compound; symmetry; system; theory; remark; result
the aqueous conversion of [In(C3H6NO2)(H2O)4]²⁺ (octahedral, singlet, ligand bound by 1 amine N and 1 carboxyl O) to [In(C3H7NO2)(OH)(H2O)5]²⁺ (pentagonal bipyramidal, singlet, ligand bound by 1 carboxyl O, protonated at amine N); -; "balanced by liquid water; ligand, in any protonation state: L-alaninate"; ωB97M-V/SMD//B3LYP-D4 with 12 explicit outer waters and a learned potential's vibrations; "not checked against measurements; unsure by about 10 kJ/mol"; standard Gibbs energy change at 25 °C 35.0 kJ mol⁻¹
otherwise bare Si(001)-2×1; -; band of the symmetric Si-H stretch of SiH2 bonded to two Si (one mode per cell) at the reacting site before the step SiH2* → Si* + H2(g) (bridging the two atoms of one dimer (Si and Si)), computational cell 2.4 nm² in area; PBEsol; not checked against measurements; IIR per cell (E ⊥ surface) 30 km/mol
gas-phase dissociative ionization e⁻ + Ti(NMe2)(OH) → Ti(OH) + NMe2⁺ + 2 e⁻; -; -; PBE0-D3(BJ)//ωB97X-D3(BJ); "not checked against measurements; a ground state's spin is unsure; the ion is taken intact, though it has a lower isomer"; thermochemical threshold at 0 K 12.18 eV
isolated Ge atom on a single MoS2 layer; -; -; transition-state theory on HSE06//r2SCAN+rVV10 with r2SCAN+rVV10's prefactor; "the same calculation in r2SCAN+rVV10 missed its lab check on barriers; functionals disagree on its spin"; "rate constant k_hop(25 °C) per path, easiest direction 9.1e+07 s⁻¹; rate constant k_hop(100 °C) per path, easiest direction 5.4e+08 s⁻¹; rate constant k_hop(250 °C) per path, easiest direction 4.1e+09 s⁻¹; rate constant k_hop(400 °C) per path, easiest direction 1.3e+10 s⁻¹"
the gas-phase dissociative ionization e⁻ + (CF3)2C=CH2 → CF3C(CF2)CH2 + F⁺ + 2 e⁻; -; parent molecule: hexafluoroisobutene; PBE0-D3(BJ)//ωB97X-D3(BJ); -; thermochemical threshold at 0 K 22.05 eV
a single Ru adatom on Mo(110) with Mg in a quarter of its top layer; -; -; transition-state theory on RPBE with r2SCAN+rVV10's prefactor; "not checked against measurements; the added element's arrangement is assumed"; "rate constant k_hop(25 °C) per path, easiest direction 2.2e-15 s⁻¹; rate constant k_hop(100 °C) per path, easiest direction 6e-10 s⁻¹; rate constant k_hop(250 °C) per path, easiest direction 0.00094 s⁻¹; rate constant k_hop(400 °C) per path, easiest direction 2.5 s⁻¹"
hydroxylated monoclinic HfO2(001) with 7.6 bridging OH/nm²; -; reaction O-H* + MoO2Cl2 → O-MoO2Cl* + HCl (first ligand exchange), slab model with a 1.06 nm² lateral cell; ωB97M-V//r2SCAN+rVV10; "r2SCAN+rVV10 missed its lab check on barriers; a lower path may exist"; "transition-state energy relative to the adsorbed state 1.84 eV; transition-state energy relative to the separated reactants -0.27 eV; activation energy of the reverse reaction starting from the adsorbed products 1.58 eV"
gallium nitride (GaN); -; Mn(Ga) center, charge -1, spin 5/2, about C3v symmetry, nucleus: Ga with 4 N at 1.95 Å, 5.18 Å from the atom with the most spin; r2SCAN on HSE06 geometries; "the isotropic part lacks core polarization; in a test radical the isotropic part was over 25% off the all-electron value"; "⁶⁹Ga isotropic hyperfine coupling 2.91 MHz; ⁶⁹Ga anisotropic hyperfine parameter b (A∥ = a + 2b) 0.26 MHz"
Bi3Rh; #62; DFT-r2SCAN optimised structure, b0 < a0 < c0; PBEsol; without dispersion, so weakly bound layers or chains may lie too far apart; "areal ballistic conductance for transport normal to the (001) plane 0.289 ×10¹⁵ S/m²; areal ballistic conductance for transport normal to the (100) plane 0.271 ×10¹⁵ S/m²; areal ballistic conductance for transport normal to the (010) plane 0.435 ×10¹⁵ S/m²; areal ballistic conductance for transport normal to the (110) plane 0.413 ×10¹⁵ S/m²; areal ballistic conductance for transport normal to the (101) plane 0.287 ×10¹⁵ S/m²; areal ballistic conductance for transport normal to the (011) plane 0.417 ×10¹⁵ S/m²"
one excess Sn atom in organosilicate low-k dielectric (SiCOH) with 1/4 of bridges as CH2; -; εF = Eg/2, referenced to the VBM; DD-PBE0 on r2SCAN geometries; "not checked against measurements; the glass is a bond-switching model; no lower charge was tried"; most stable charge state 0.00 e
NaCl-type GaN with Gd substituting 8.33% of the cations; -; fully relaxed, single Ga44Gd4N48 SQS; r2SCAN+rVV10; -; "Ga effective coordination number 5.7; mean bond length at Ga sites 2.113 angstrom; Gd effective coordination number 5.9; mean bond length at Gd sites 2.328 angstrom; N effective coordination number 5.6; mean bond length at N sites 2.124 angstrom"
bare a-InGaZnO4 surface; -; C atom (bonded to 3 H and C) of intact adsorbed acetic acid, surface coverage 0.86 nm⁻²; HSE06 ΔSCF on r2SCAN+rVV10 geometries; "not checked against measurements; one small patch, and a learned potential made the glass; at best metastable, as a reacted form is lower"; ΔEB(C 1s) relative to C coordinated by 3 H and one C in AcOH gas -0.38 eV
oxidation of the Ge–Ge bond in the Ge model cluster Ge(GeH3)(OH)2-GeH3 by aqueous HOCl; -; 3 additional explicit water molecules, 1 M etchant, stepwise oxidation; ωB97M-V/C-PCM//B3LYP-D4; "this method missed its lab check; B3LYP-D4 and ωB97M-V disagree, so the saddle may be misplaced; ωB97M-V's barriers for Ge and SiGe are far above those from measured etch rates"; "activation free energy at 25 °C (largest rise from the reactants or any earlier minimum) 106.2 kJ mol⁻¹; log10 of the pseudo-first-order Eyring rate constant per bond in s⁻¹ at 25 °C and 1 mol/L etchant -5.8"
bare, unpassivated (110) RuAl; -; "surface Al atom (bonded to 6 Ru and 2 Al, and to O of the adsorbate; level with the adsorbate-free surface's top heavy atom; one of 2 alike) beside reacted H2O2 (split into 2 × OH (on Al and Ru)), surface coverage 1.00 nm⁻²"; r2SCAN on r2SCAN+rVV10 geometries; other products may be lower; "Bader effective charge of aluminum in the ground state 1.99 e; atoms-in-molecules (AIM) charge on Al with the core vacancy present and its charge counted 0.83 e"
wz-Al0.75Sc0.25N with a cation-site In concentration of 2.08%; -; σ = 0, Al35Sc12InN48 SQS (one configuration), lowest path found for P reversal of 48 f.u., no constraint on the path; HSE06 on r2SCAN+rVV10 geometries; not checked against measurements; polarization switching barrier 75.1 meV per formula unit
the gas-phase protolysis Ru(EtCp)2 + CH3OH → Ru(CH3O)(EtCp) + EtCpH; -; EtCpH: 1-ethylcyclopentadiene; ωB97X-D3(BJ); -; "entropy change from separated reactants to the transition state on the singlet potential energy surface at 298 K and 1 bar -161.5 J/(mol K); ZPE contribution to ΔH‡ relative to the separated reactants on the singlet surface -10.1 kJ mol⁻¹"
ZrSiO4; I41/amd; Y on Zr's site; r2SCAN with HSE06 band edges + a polaron self-interaction correction; "such peaks were too low in GaN; this method missed its lab check on levels"; peak photon energy emitted if electron capture by the 0 charge state is radiative 4.59 eV
the aqueous cleavage of the Si-O bond of Si(OSiH3)(OH)2-OSiH3 (a cluster model of SiO2) by H2F3⁻; -; 3 further explicit waters, etchant at 1 mol/L, associative path; LC-ωPBE-D3(BJ)/SMD//B3LYP-D4; this method missed its lab check; "activation free energy at 25 °C (largest rise from the reactants or any earlier minimum) 61.2 kJ mol⁻¹; log10 of the pseudo-first-order Eyring rate constant per bond in s⁻¹ at 25 °C and 1 mol/L etchant 2.1"
Si_i in amorphous W36Si14N50; -; largest-void insertion with ionic relaxation, mean of the per-site values; r2SCAN; a learned potential made the glass; "Bader charge of Si at the saddle point of the lowest-barrier hop 1.89 e; QTAIM atomic volume of Si at the saddle point of the hop with the smallest migration barrier 9.1 Å3; Si magmom at the transition state of the easiest hop 0.0 Bohr magnetons; nearest-neighbor distance of Si at the saddle point of the lowest-barrier hop 1.87 angstrom"
reaction 1/2 [CoCl2]2(g) → Co(s) + Cl2(g); -; -; rev-vdW-DF2; this method missed its lab check, putting depositions too far uphill; "reaction energy (electronic) 1.00 eV; free energy change of the reaction at 200 °C, 1 bar of each gas 0.86 eV; free energy change of the reaction at 300 °C, 1 bar of each gas 0.83 eV; free energy change of the reaction at 400 °C, 1 bar of each gas 0.81 eV"
gas-phase bond cleavage in ZrO(OH)2⁻ yielding Zr(OH)2 + O⁻; -; -; ωB97M-V//ωB97X-D3(BJ); "not checked against measurements; a ground state's spin is unsure"; dissociation energy at 0 K 7.05 eV
gas-phase ion-pair formation e⁻ + GaMe2(OtBu) → GaMe(OtBu)⁺ + CH3⁻ + e⁻; -; -; PBE0-D3(BJ)//ωB97X-D3(BJ); not checked against measurements; thermochemical threshold at 0 K 9.38 eV
dissociative (e,2e) reaction of gas-phase AlF3 leading to neutral AlF2 and the F⁺ ion; -; -; CCSD(T)//ωB97X-D3(BJ); not checked against measurements; thermochemical threshold at 0 K 24.02 eV
clean (010) face of orthorhombic NiSi (Pnma, shortest axis b); -; intact adsorbed SiH2Cl2, surface coverage 0.89 nm⁻²; r2SCAN on r2SCAN+rVV10 geometries; "the thin slab distorts; the surface is metastable, as it has a lower form; at best metastable, as a reacted form is lower"; surface work function in the presence of the adsorbate 4.87 eV